Calculated properties

Calculations on the recoil ejection of SiF from the surface of chlorine-terminated silicon (111) surface (one Cl per topmost atom) after replacing 5.2 chlorine atoms per square nanometer with fluorine (SiF group with 3 Si–Si bonds to the solid and its Si at 2.06 Å below the outermost atom, launched as a whole with 7.684 eV along the outward normal, 1.15 nm² surface cell, T = 0 K, single trajectory) with r2SCAN molecular dynamics yield a SiF center-of-mass kinetic energy along the surface normal at 113.58 fs of 1.02 eV.